trigonal Ca2CuSe3 [P3m1]
functional: PET-MAD, harmonic, on a structure that the potential relaxed and DFT didn't
wavenumber of the lowest-lying q = 0 optical phonon computed with an ML potential (negative for an unstable mode): -8 1/cm
MLIP highest zone-center phonon frequency without the non-analytical correction: 287 1/cm
minimum phonon frequency over cell-doubling q-points with a machine-learned interatomic potential (negative values denote imaginary frequencies): -8 1/cm
upper limit of the phonon spectrum predicted by an ML potential: 287 1/cm

monoclinic Li7Mn9Rh7O32 [Cm]
functional: r2SCAN+U
volumetric mass density: 5.17 g cm⁻³
energy above the convex hull of competing phases: 8 meV per atom

orthorhombic manganic oxide [Pnma]
functional: r2SCAN
theoretical energy gap: 0.1 eV
observed: Mn2O3 (ζ, perovskite, P-1): band gap = 0.45 eV (direct)

hexagonal V3MnB8 [P6/mmm]
functional: r2SCAN
largest atom-resolved magnetic moment: 2.94 Bohr magnetons
spontaneous magnetization: 0.00 T
magnitude of the spin polarization at the Fermi level: 0.00 %
energetic preference for ferromagnetism over the lowest-lying alternative ordering: -63 meV per magnetic atom

tetragonal CsLiCl2 [P4/nmm]
functional: PBE0
remark: the crystal is unstable
electrochemical window width versus lithium: 3.85 V

Ni2AlZr2N5 [P1]
functional: r2SCAN
magnetic moment: 0.1 μB/atom

tetragonal W3N5 [P4/nmm]
functional: r2SCAN
formation energy from the elements: -0.3 eV atom⁻¹

NiRh4Bi5 [P63/mmc]
functional: r2SCAN+rVV10
formation energy from the elements: -0.2 eV atom⁻¹